Computed values

## capacitor at V = 0 (film: wurtzite Zn0.67Mg0.33O (0001), both electrodes: NiSi2 (111) with Si termination), thickness 8 cation planes, zigzag-ordered alloy, fluorite-type NiSi2 electrode strained to the film, abrupt single-domain model
r2SCAN+rVV10 results
remark: the same calculation in HSE06 missed its lab check; carriers spilled into the film in r2SCAN+rVV10, so barriers and fields reflect a pinned band edge, not the interface
electron barrier (interface that the polarization points away from): -0.30 eV
electron barrier (interface that the polarization points toward): -0.30 eV
hole barrier (interface that the polarization points away from): 2.45 eV
hole barrier (interface that the polarization points toward): 2.45 eV

## CH3CHC* → CH2CHC* + H* on Al/Cu-terminated θ-CuAl2(101)
rev-vdW-DF2 results
remark: this method missed its lab check
activation barrier from the adsorbed reactant: 1.38 eV

## Zn at the Σ11 (332)[1-10] STGB of Cu (fcc), substitutional at Cu site, 3.34 solute atoms/nm²
PBEsol + Landauer transport results
remark: the same calculation in r2SCAN missed its lab check on pure metals' clean boundaries; may not be converged
specific resistance added to the clean boundary's: 0.003 fΩ m²
specific resistance: 0.184 fΩ m²
mean electron reflection probability: 17.1 %
Landauer conductance per area: 0.9297 ×10¹⁵ S/m²

## amorphous indium gallium zinc oxide with an atomic ratio of In:Ga:Zn = 1:4:1, Ga atom (neighbours O at 1.83, 1.85, 1.85 and 1.95 Å; nearest metal Ga at 3.07 Å), quenched structure 7, no defects
r2SCAN results
remark: not checked against measurements; a learned potential made the glass
initial-state Ga 1s binding-energy shift (relative to its element's mean in the defect-free film): 0.35 eV